First-principles data

crystal & symmetry & system & functional & remark & E_f [eV/atom] & measured \\
\hline
trigonal Ru2RhPt & P3m1 & - & optB88-vdW & doubtful: it includes the strain energy of another functional's geometry & 0.0 & - \\
orthorhombic SnSrHfTiO6 & Pmm2 & - & SevenNet-l3i5 (machine-learned potential) & - & -2.8 & - \\
ReMoS4 & P-3m1 & - & PBEsol & doubtful: it includes the strain energy of another functional's geometry & -0.8 & - \\
WMoCo6 & P-6m2 & - & PBEsol & - & -0.1 & - \\
trigonal HfSiCSn & P3m1 & - & r2SCAN & - & 0.6 & - \\
tetragonal CaHfSb2S2 & P4mm & - & PBEsol & doubtful: it includes the strain energy of another functional's geometry & -1.0 & - \\
cubic perovskite strontium titanate & - & - & LDA & doubtful: it includes the strain energy of another functional's geometry & -3.5 & formation enthalpy = -1684 kJ/mol (cubic) \\
monoclinic ScSbSTe2 & Cm & - & PET-OMAD-S (machine-learned potential) & - & -0.8 & - \\
trigonal ordered Mg0.5Cd0.25Zn0.25Te & P3m1 & P3m1 order with 10% unlike pairs & LDA & doubtful: the cell isn't fully relaxed & -0.6 & - \\
cubic ordered AlP0.5As0.5 & F-43m & - & PBEsol & - & -0.5 & - \\
In6NP3Sb2 & P3m1 & - & r2SCAN & - & -0.1 & - \\
orthorhombic Ti2N2FBr & Pmm2 & - & PBE+D3(BJ) & - & -1.8 & - \\
tetragonal GeY2S4 & I-4m2 & - & PBEsol & - & -1.5 & - \\
GaAlNSb & P-6m2 & - & PBE & - & 0.7 & - \\
Ag5CuSn6 & P-3m1 & - & PET-OMat-S (machine-learned potential) & - & 0.0 & - \\
Y2Al5BN8 & P3m1 & - & PBE & - & -1.1 & - \\
monoclinic Sn2HfGeN4 & Cm & - & LDA & - & -0.7 & - \\
trigonal Ta2W3C2N3 & P3m1 & - & PET-OMAD-S (machine-learned potential) & - & -0.7 & - \\
monoclinic ordered In0.5Ga0.25Al0.25Sb & Cm & - & PBE & - & -0.1 & - \\
orthorhombic GaScInN3 & Imm2 & - & PBEsol & - & -0.6 & - \\
monoclinic Fe2NiAs2O8 & P2_1/c & - & PBE+U & - & -1.7 & - \\
monoclinic Hf2TiMoSi2 & P2_1/m & - & WC & doubtful: it includes the strain energy of another functional's geometry & -0.8 & - \\
orthorhombic YSc2Al2N5 & Immm & - & SevenNet-0 (machine-learned potential) & - & -1.4 & - \\
orthorhombic Mn2AlP2 & Cmmm & - & r2SCAN & doubtful: it includes the strain energy of another functional's geometry & 0.0 & - \\
trigonal In2Ga2N3As & P3m1 & - & r²SCAN+D3(BJ) & - & -0.2 & - \\
hexagonal zinc sulfide & P6_3mc & started as P63mc (form 1) & rSCAN & doubtful: it includes the strain energy of another functional's geometry & -1.0 & ZnS (sphalerite, F-43m): formation enthalpy = -1.0674 eV/atom (298.15 K) \\
hexagonal AgCuN & P6_3/mmc & started as P63/mmc & PET-OMAD-S (machine-learned potential) & - & 0.8 & - \\
ZrMo3N4 & P-6m2 & P3m1 order with 6% unlike pairs & r2SCAN & - & -0.7 & - \\
tetragonal Ba2GaSbO6 & P4/mmm & - & r2SCAN & - & -2.4 & - \\
orthorhombic ordered TaSi1.5Ge0.5 & Amm2 & - & SCAN & doubtful: it includes the strain energy of another functional's geometry & -0.3 & - \\
trigonal Cd2AsBr & P3m1 & - & SevenNet-0 (machine-learned potential) & - & -0.4 & - \\
orthorhombic AgGaSeS & I2_12_12_1 & - & LAK & - & -0.7 & - \\